Calculated properties

BaMg2O3 in Immm by r2SCAN → mean electron effective mass 0.55 m_e
B6P5As in Cm, +3.38% shear strain between [001] and [010] by r2SCAN → mean electron effective mass 0.31 m_e
BaZrHf2O7 in C2, on the lattice of BaZrTi2O7 by SCAN+rVV10 → mean electron effective mass 0.50 m_e
RbSrRhF6 in F-43m by r2SCAN → mean electron effective mass 1.91 m_e
C4H5BrN2O in P-1, -1% biaxial strain in the (001) plane by r²SCAN+D3(BJ) (remark: doubtful) → mean electron effective mass 4.48 m_e
C18H12N4 in P-1, at 1.5 GPa by r²SCAN+D3(BJ) → mean electron effective mass 0.85 m_e
Mg2CdZn4O7 in R3m, -4.5% uniaxial strain along [0001], other dimensions held by PBEsol → mean electron effective mass 0.16 m_e
BaAgAlF6 in P312, at 6 GPa by r2SCAN → mean electron effective mass 0.60 m_e
Rb2KAg3Bi2 in R-3m by r2SCAN (remark: doubtful) → mean electron effective mass 0.31 m_e
CdSiO3 in P21/c, +2% uniaxial strain along [010], other dimensions held by PBEsol+D3 → mean electron effective mass 0.37 m_e
selenium trioxide (SeO3) in Ama2 by LMBJ → mean electron effective mass 0.94 m_e
Cs2AuAs in Cmcm by TASK → mean electron effective mass 0.43 m_e
Cd5OSe4 in I-4m2 by PBEsol (remark: doubtful: the gap is so narrow that the bands may be inverted) → mean electron effective mass 0.03 m_e
Ba2AlSnAs in P2_1/m by r2SCAN (remark: doubtful: the gap is so narrow that the bands may be inverted) → mean electron effective mass 0.40 m_e
ordered Ga0.5Al0.5N in Cm, -2.4% biaxial strain in the (001) plane, other dimensions held by r2SCAN → mean electron effective mass 0.27 m_e
C10H10Br2N2Pd in C2/m by LDA (remark: doubtful) → mean electron effective mass 1.49 m_e
MgLaLuO4 in Aem2, at 6 GPa by SCAN → mean electron effective mass 1.15 m_e
RbLiCuAs in P2_1/m, +3% biaxial strain in the (001) plane, other dimensions held by GLLB-SC → mean electron effective mass 0.43 m_e
Rb2LaBiTe4 in P2/m, at 1 GPa by PBEsol (remark: doubtful) → mean electron effective mass 0.25 m_e
SrAu2GeS2Se2 in P21212, P21212 order with 54% unlike pairs by WC → mean electron effective mass 0.35 m_e
RbMgCuTe2 in I-4m2 by HSE06 → mean electron effective mass 0.19 m_e
carbon dioxide (CO2) in Cmce, at 2 GPa by optB86b-vdW (remark: doubtful: the result may have an error that comes from the set-up or the analysis) → mean electron effective mass 1.01 m_e
Cs3AgGe4 in Pmmn by PBEsol → mean electron effective mass 0.76 m_e
Hg3Zn3S2Se4 in Cm by r2SCAN → mean electron effective mass 0.07 m_e
AgC2N3 in Cmcm, -1% uniaxial strain along [001] by r2SCAN → mean electron effective mass 0.45 m_e
ordered MgSe0.125Te0.875 in Fmm2 by WC → mean electron effective mass 0.17 m_e
PbCdF4 in P4/mmm by PBEsol → mean electron effective mass 0.47 m_e
SiH8 in I-4m2 by LDA → mean electron effective mass 0.57 m_e
InGa2Al3As6 in P3m1 by PBEsol → mean electron effective mass 0.07 m_e
Sc2H2ClBr3 in P3m1 by HSE06+D3 → mean electron effective mass 1.52 m_e
β-cristobalite SiO2 in I-42d, -1.2% biaxial strain in the (100) plane by HSE06 → mean electron effective mass 0.55 m_e; vs expt.: SiO2 (amorphous): electron mass = 0.5 m_e (film, tunnelling effective mass, thermally grown thin oxide, Fowler-Nordheim tunnelling)
ordered Sr0.5Ca0.5Bi2O4 in Cm by TASK → mean electron effective mass 0.47 m_e